Computed values

anatase TiO<sub>2</sub>:In,Sb (1 In and 1 Sb at Ti sites, 8-formula-unit cell) (space group P1, fully optimized lattice, most stable atomic arrangement found, axes referred to ideal anatase with a ≤ b) was studied in LDA (remark: not checked against measurements), where its lattice parameter a equals 3.774 Å, its b-axis lattice constant equals 3.797 Å, its c lattice parameter equals 9.805 Å, its cell volume per formula unit equals 35.13 Å³ and its largest deviation of α, β or γ from 90° equals 0.1 degrees.
Within r²SCAN+rVV10, planar-constrained hexagonal h-GaN with 8.33% of the cations replaced by In (fully relaxed, single Ga<sub>44</sub>In<sub>4</sub>N<sub>48</sub> SQS) (remark: not checked against measurements) is found to have a lattice parameter a of 3.334 Å and a c-axis lattice constant of 4.742 Å.